Computed values

Within r2SCAN, Ti substituting for Nb (site 3 of 4) in Ta3Nb5P8 in Amm2 (1 in 10) is found to have a substitution energy of -0.11 eV.

Within r2SCAN, a Zn dopant on a vanadium site in B2 VRu in Pm-3m (1/16 substitution) is found to have a substitution energy of -0.92 eV.

Within r²SCAN+D3(BJ), a N dopant on an O site in Y4O in Pm-3m (1/8 substitution) is found to have a substitution energy of 2.78 eV.

Within PBEsol, Zn substituting for Rh in MnRhCoGe in F-43m (1 in 8) is found to have a substitution energy of 1.47 eV.

Within PET-MAD-S 1.6 (machine-learned potential), a La dopant on a Ba site (next to 5 Ba and 4 Ga) in Ba4AuGa in P4/mmm (1/16 substitution) is found to have a substitution energy of -0.01 eV.

Within SevenNet-l3i5 (machine-learned potential), an In dopant on a Bi site in Pd2BiO4 in P-1 (1/4 substitution) is found to have a substitution energy of -0.04 eV.

A Pd dopant on a Ge site in Hf3Ge2 in P4/mbm (1/12 substitution) was studied in vdW-DF2 (remark: doubtful: it includes the strain energy of another functional's geometry), where its substitution energy equals 0.34 eV.

Within r2SCAN, a K dopant on a Rb site (next to 1 S and 5 Se) in Rb2Sb2SSe3 in P1 (1/8 substitution) is found to have a substitution energy of 0.00 eV.

Within r²SCAN+D3(BJ)-ATM+SOC, Sb substituting for Ta in TaAs in I41md (1 in 18) (remark: doubtful: it includes the strain energy of another functional's geometry) is found to have a substitution energy of 4.61 eV.

Within r2SCAN, a Ge dopant on a C site in LaCo3CuC in P6/mmm (1/6 substitution) is found to have a substitution energy of 1.76 eV.

Within r2SCAN, a Cd dopant on a Zn site (12-fold site) in Sc2Cu2Zn3 in C2/m (1/12 substitution) is found to have a substitution energy of 0.43 eV.

An Ag dopant on an Au site (next to 2 Au, 2 In and 6 Ni) in Ni2Au2In in C2/c (1/12 substitution) was studied in HSE06, where its substitution energy equals 0.31 eV.

K substituting for Ba in BaW2O6 in C2/m (1 in 4) was studied in rev-vdW-DF2 (remark: doubtful: it includes the strain energy of another functional's geometry), where its substitution energy equals 3.16 eV.

Within PET-OMat-S (machine-learned potential), Sb substituting for Te in PtSeTe in C2/m (1 in 12) is found to have a substitution energy of 0.10 eV.

Within BEEF-vdW, In substituting for Cd (site 2 of 2) in CdZnO2 in P2 (1 in 6) is found to have a substitution energy of -0.62 eV.

Within r²SCAN+rVV10+SOC, a Ti dopant on a Zr site in HfZrAg in I4mm (1/9 substitution) (remark: doubtful: it includes the strain energy of another functional's geometry) is found to have a substitution energy of 0.30 eV.

Hg substituting for In in InGa2BAs4 in R3m (1 in 4) was studied in r2SCAN, where its substitution energy equals 0.91 eV.

Within PBEsol, Ga substituting for Zn (next to 3 Pd) in Ba4PdCuZn2 in P-6m2 (1 in 8) is found to have a substitution energy of -0.43 eV.

Within r²SCAN+SOC, a Pb dopant on a Mg site in SrMg2InGe in I4mm (1/10 substitution) is found to have a substitution energy of 0.92 eV.

Within SevenNet-l3i5 (machine-learned potential), N substituting for B (7-fold site) in NiB4 in R-3m (1 in 52) is found to have a substitution energy of 0.30 eV.

Mn substituting for Ti in TiO2-II in Pbcn (1 in 8) was studied in HSE06 (remark: doubtful: it includes the strain energy of another functional's geometry), where its substitution energy equals 5.00 eV.

A S dopant on a P site (site 2 of 3) in Y2RuNi3P4 in P-4m2 (1/16 substitution) was studied in r2SCAN, where its substitution energy equals 0.39 eV.

Within r2SCAN, a Ga dopant on an Al site in Rh2CuAl in P4/mmm (1/8 substitution) is found to have a substitution energy of 0.71 eV.

Within LDA, Cl substituting for O (site 4 of 4) in Ba3Sn2O7 in Cmmm (1 in 14) (remark: doubtful: it includes the strain energy of another functional's geometry) is found to have a substitution energy of 1.32 eV.